Computed values

With r2SCAN+rVV10, we obtain for Br8IrZn2 (No. 12) a m_h* (∥ c) of 1.9 m_e, an effective hole mass parallel to b of 4.2 m_e and a hole effective mass along the a axis of 8.2 m_e.
With r2SCAN+rVV10, we obtain for CaCl5GeK (No. 15) an energy above the hull (EAH) of 73 meV per atom, a cohesive energy of 3.67 eV/atom and a mass per unit volume of 2.33 g cm⁻³.
Calculations on alpha-NaMnO2 (C2/m) with r2SCAN+U yield a bandgap pressure coefficient α_P of -23.2 meV/GPa, a calculated V(dE_g/dV) of 2.23 eV, a calculated change in the smallest direct energy gap per unit volumetric strain of 2.12 eV, a log-log slope of magnetic moment versus volume of 0.14 and an inverse volume compressibility of 96.0 GPa.
Calculations on O8P2W (No. 62) with r2SCAN+rVV10 yield an electron effective mass m_e* along the b direction of 0.49 m_e and a m_e*[001] of 25 m_e.
With r2SCAN+U+rVV10, we obtain for PbMn5Br12 (C2/m) a hole mass 2° off the a-axis of 2.3 m_e, an effective hole mass parallel to b of 2.3 m_e and a hole effective mass m_h* at 2° from the (001) normal of 16 m_e.
Calculations on Eu2OI2 (Ibam) with r2SCAN+rVV10 yield a Eu 5d partial density of states at the Fermi level per eV per Eu atom of 0.010, a Eu 4f partial density of states at the Fermi level per eV per Eu atom of 0.30, an O 2p partial density of states at the Fermi level per eV per O atom of 0.013 and an I 5p partial density of states at the Fermi level per eV per I atom of 0.005.
With r2SCAN+rVV10, we obtain for InPtTe4 (No. 12) a stiffness matrix element C11 of 81.7 GPa, a stiffness matrix element C12 of 23.9 GPa, a stiffness matrix element C13 of 45.0 GPa, a stiffness matrix element C22 of 117 GPa, a stiffness matrix element C23 of 45.1 GPa and a stiffness matrix element C33 of 67.8 GPa.
Calculations on BaNiSn (No. 62) with DFT (r2SCAN) yield a formation energy of -0.48 eV/atom.
Calculations on As2Au3Na2Tl (No. 166) with DFT (r2SCAN) yield a number of electrons in occupied 4s states per As atom of 1.7, a DOS-weighted average of E − E_F over occupied As 4s states of -10.55 eV, a number of electrons in occupied 4p states per As atom of 4.0 and a DOS-weighted average of E − E_F over occupied As 4p states of -2.50 eV.
Calculations on CoMo2Pt (No. 25) with DFT (r2SCAN) yield an electric field gradient V_zz at Co of 1.90 ×10²¹ V/m², a η of the EFG at Co of 0.21, a Co quadrupolar coupling magnitude of 19.3 MHz and a highest Co NQR frequency of 4.12 MHz.
Calculations on HfMg3Pt4 (No. 51) with DFT (r2SCAN) yield a number of electrons in occupied 5d states per Hf atom of 3.1, a DOS-weighted average of E − E_F over occupied Hf 5d states of -3.55 eV, a number of electrons in occupied 5d states per Pt atom of 9.2 and a DOS-weighted average of E − E_F over occupied Pt 5d states of -3.71 eV.
Calculations on AsCaNi2P (No. 107) with DFT (r2SCAN) yield a mean Bader atomic volume of calcium of 12.5 Å³, a mean Bader atomic volume of nickel of 12.6 Å³, a mean Bader atomic volume of arsenic of 20.1 Å³ and a mean Bader atomic volume of phosphorus of 18.1 Å³.
With r2SCAN+rVV10, we obtain for C14H14Br4Hg2S2 (No. 15) a formation energy of -0.10 eV/atom.
Calculations on Ag3(PO4)2 (P21/c) with DFT (r2SCAN) yield a P–O nearest-neighbor distance of 1.50 Å and an Ag–O nearest-neighbor distance of 2.14 Å.
Calculations on Mn3Co4Ge (I4/mmm) with DFT (r2SCAN) yield an Im ε_inter at ħω = 3 eV of 27 and an Im ε_inter at ħω = 5 eV of 7.3.
With r2SCAN+rVV10, we obtain for C3H6BiN9O (No. 14) an in-plane conduction-band effective mass of 1.9 m_e, an n-type DOS effective mass of 5.0 m_e, a N_C (300 K) of 2.8e+20 cm⁻³, a CB1–CB2 separation of 0.00 eV, a hole mass of 4.1 m_e and an in-plane hole effective mass of 2.8 m_e.
With DFT (r2SCAN), we obtain for BCo4Dy (No. 191) (remark: 4f moments left out) a log-log slope of magnetic moment versus volume of 1.22 and an inverse volume compressibility of 168 GPa.
Calculations on Co4FeHf5 (No. 123) with DFT (r2SCAN) yield an average QTAIM charge of Hf of 1.36 e, an average QTAIM charge of Fe of -1.34 e and an average QTAIM charge of Co of -1.36 e.
With DFT (r2SCAN), we obtain for CuFe2Rh (No. 123) an unscreened intraband plasma energy of 6.00 eV, a plasmonic quality factor −ε_1/ε_2 at 633 nm of 0.40, a solar absorptance at zero transmittance of 35 %, a luminous transmittance T_lum for a 10 nm thin film of 21 %, an energy width ΔE of the hyperbolic window of 0.00 eV and a mean imaginary part of the interband dielectric function from 800 to 2500 nm of 30.
With DFT (r2SCAN), we obtain for BaP3Rh5 (No. 63) an unscreened intraband plasma energy of 1.96 eV, a smallest eigenvalue of the unscreened plasma frequency tensor of 1.79 eV, a lowest plasmon excitation energy of 18.54 eV, a solar absorptance at zero transmittance of 46 %, a luminous transmittance T_lum for a 10 nm thin film of 22 % and an energy width ΔE of the hyperbolic window of 0.00 eV.
Calculations on TaMnIrAl (F-43m) with DFT (r2SCAN) yield an incompressibility of 253 GPa.
Calculations on AgCO3Rb (No. 73) with DFT (r2SCAN) yield a C–O nearest-neighbor distance of 1.27 Å, an Ag–O nearest-neighbor distance of 2.09 Å and a Rb–O nearest-neighbor distance of 2.87 Å.
Calculations on Mg2Ni2Y5 (No. 64) with DFT (r2SCAN) yield a number of electrons in occupied 4d states per Y atom of 2.2, a DOS-weighted average of E − E_F over occupied Y 4d states of -1.53 eV, a number of electrons in occupied 3d states per Ni atom of 8.9 and a DOS-weighted average of E − E_F over occupied Ni 3d states of -2.10 eV.
Calculations on C12H18Cl4N4Zn (No. 2) with hybrid DFT (HSE06) yield a calculated energy gap of 3.99 eV.
With DFT (r2SCAN), we obtain for Au3FePd6 (No. 11) a DOS(E_F) (with SOC) of 0.56 per eV per atom.
With DFT (r2SCAN), we obtain for Al3CuGe2Zr3 (No. 189) a real relative permittivity (n² − k²) at 633 nm of 9.1 and an ε_2 at 633 nm of 24.
With r2SCAN shifted to the HSE06 gap, we obtain for O9P2Sn4 (No. 14) a zero-frequency electronic refractive index of 1.98, an electronic part of the relative permittivity (ε_el) of 3.92, a n at 589 nm of 2.05, a zero-frequency electronic birefringence Δn(0) of 0.049, a birefringence at 589 nm of 0.052 and a V_d of 19.
With r2SCAN+rVV10, we obtain for PaPo3Rb (No. 194) a CIE 1976 lightness of 60, an a* coordinate in CIELAB color space of 6, a b* of 1 and a C* (CIELAB color) of 6.
Calculations on La3Se6Y2 (No. 166) with r2SCAN+rVV10 yield an Y–Se nearest-neighbor distance of 2.76 Å and a La–Se nearest-neighbor distance of 3.00 Å.
Calculations on MnS5Sr2Zr (No. 36) with DFT (r2SCAN) yield a modulus of rigidity (G) of 26.1 GPa, a Young's modulus of elasticity of 65.4 GPa, a Poisson ratio of 0.25, a mass per unit volume of 3.81 g cm⁻³, an inverse volume compressibility of 42.2 GPa and an A_U of 0.74.
Calculations on HK2NO7S2 (No. 14) with r2SCAN shifted to the HSE06 gap yield a direct absorption edge (α = 1 μm⁻¹) of 7.62 eV, a calculated absorption edge offset above E_g of 0.28 eV, a direct absorption edge (α = 10 μm⁻¹) of 8.81 eV, a direct-transition absorption coefficient α(589 nm) of 0.00 per μm and an ideal solar cell efficiency for a 0.5 μm thick absorber with direct absorption only of 0.0 %.
Calculations on AuCa3Zn8 (No. 160) with DFT (r2SCAN) yield a CIE 1976 lightness of 86, an a* coordinate in CIELAB color space of 1, a b* of -1 and a C* (CIELAB color) of 2.